Computed values

TaBiO<sub>5</sub> (P4/n, #85) by PBEsol (remark: doubtful) -> mean high-frequency relative permittivity 7.804, n<sub>∞</sub> (orientational average) 2.794